Computed values

Q: What does r2SCAN+rVV10 with HSE06 band edges give for a vanadium substitutional on tungsten in WO2Cl2 (space group Pmc21) (remark: further charges may be stable)?
A: The PL FWHM (300 K, electron capture, initial charge 0) is 0.59 eV.

Task: estimate the r2SCAN with HSE06 band edges result for Sn on Ga's site in MgGaF5 (space group C2221).
Answer: luminescence band width at 300 K for capture of a hole by the defect with charge 0 0.93 eV